## surface reaction CH$_2$NH$_2$_ads → CH$_2$NH_ads + H_ads on single-crystal Ru(10$\bar{1}$1)
rev-vdW-DF2 results
remark: this method missed its lab check
reaction barrier measured from the adsorbed reactant: 0.80 eV

## the reaction Mo(C6H6)2* → Mo(C6H6)* + C6H6* on Mo(110)
optB88-vdW//rev-vdW-DF2 results
remark: the same calculation in rev-vdW-DF2 missed its lab check; the path may rise further; only an estimate, as no saddle converged
reaction barrier measured from the adsorbed reactant: 0.05 eV
transition-state level on the energy profile, with the gas-phase reactant as zero: -1.83 eV